compound; space group; case; method; remark; mean outward relaxation of the nearest neighbours around the defect [angstrom]; largest displacement magnitude among host-lattice atoms [angstrom]
InGaAsSb; I212121; neutral As-on-In antisite, 32-atom cell; DFT-PBEsol; -; -0.025; 0.056
LaAgOSe; P4/nmm; neutral V_La, 32 atoms per supercell; DFT (r2SCAN); -; 0.262; 0.262
kononovite (NaMgSO4F); -; neutral V_S, 32 atoms per supercell; DFT (r2SCAN); -; -0.195; 0.280
PdAg15; P-6m2; neutral V_Ag (site 1 of 5), 32 atoms per supercell; DFT (r2SCAN); -; -0.017; 0.041
CaY2HfP4; P2/m; neutral Hf_Y (site 1 of 2), 32 atoms per supercell; DFT (r2SCAN); -; -0.119; 0.129
Y2PtSi3; Fmmm; neutral V_Pt, 24 atoms per supercell; DFT (r2SCAN); -; -0.118; 0.127
Hf3Se4Te2; P3m1; neutral V_Te (site 2 of 2), 36 atoms per supercell; r2SCAN+D3(BJ); -; -0.019; 0.050
Mn2FeAs; F-43m; neutral Mn vacancy (next to 4 As and 4 Mn), 32-atom cell; DFT-PBEsol; doubtful; -0.096; 0.105